| Compound | Case | Theory | Remark | ΔG‡ at 25 °C (maximum rise in G from the reactants or any prior minimum) [kJ mol⁻¹] |
|---|---|---|---|---|
| Y-O cleavage reaction in the wet etch of Y silicate by aqueous HF2⁻ (model cluster Y(OH)2(H2O)-OSi(OH)3) | microsolvated by 3 additional H2O, etchant at 1 M, associative route (new group binds the metal first), not the lowest identified | ωB97M-V/SMD//B3LYP-D4 | this method missed its lab check; the metal has fewer neighbors than in many solids, so may react far more easily than its film; the metal may hold too few waters; ωB97M-V's barriers on metals are below measured ones; forms with a further bridge, which can be much lower, were left out | 49.8 |